{"compound": "tetragonal LiHg2AlSe4", "space_group": "#82", "method": "DFT (PBEsol)", "elastic stiffness c13 [GPa]": 37.29, "elastic stiffness c33 [GPa]": 57.47, "elastic stiffness c44 [GPa]": 19.63, "Hill-averaged Poisson ratio": 0.345, "v_L (polycrystal) [km/s]": 3.267, "polycrystalline shear wave velocity [km/s]": 1.591}
{"compound": "Na2ZnGeTe4", "space_group": "I-4", "method": "PET-OMat-S (machine-learned potential)", "formation energy from the elements [eV/atom]": -0.50}
{"compound": "Ni2Ag2In5Bi", "space_group": "P3m1", "system": "+1.5% biaxial strain in the (0001) plane", "method": "DFT (PBEsol)", "remark": "doubtful", "electronic DOS in a window of about ±0.2 eV centered on the Fermi energy [states/eV per atom]": 0.458}
{"compound": "tetragonal V5Te2", "space_group": "#139", "system": "lattice fixed to that of V5Se2", "method": "DFT-LDA", "electronic DOS in a window of about ±0.2 eV centered on the Fermi energy [states/eV per atom]": 0.909}